First-principles data

With G0W0 from r2SCAN, we obtain for KZn2PS (I4mm) a calculated excess of the least direct gap over the band gap by G0W0, before the exciton of 0.07 eV.
With G0W0 from r2SCAN, we obtain for Cs2ScBr5 (Cmcm, #63) a calculated excess of the least direct gap over the band gap by G0W0, before the exciton of 0.04 eV.
With G0W0 from r2SCAN, we obtain for RbLaO2 (R-3m, #166) a calculated excess of the least direct gap over the band gap by G0W0, before the exciton of 0.00 eV.
With G0W0 from r2SCAN, we obtain for hexagonal perovskite Ba5Ta4O15 a calculated excess of the least direct gap over the band gap by G0W0, before the exciton of 0.03 eV.
With G0W0 from r2SCAN, we obtain for LiSiBO4 (I-4, #82) a calculated excess of the least direct gap over the band gap by G0W0, before the exciton of 0.55 eV.
Calculations on antifluorite disodium selenide (Fm-3m, #225) with G0W0 from r2SCAN yield a calculated excess of the least direct gap over the band gap by G0W0, before the exciton of 0.00 eV.
With G0W0 from r2SCAN, we obtain for LuYAl2O6 (P2_1/m, #11) a calculated excess of the least direct gap over the band gap by G0W0, before the exciton of 0.05 eV.
Calculations on KSeH (P2_1/m, #11) with G0W0 from r2SCAN yield a calculated excess of the least direct gap over the band gap by G0W0, before the exciton of 0.00 eV.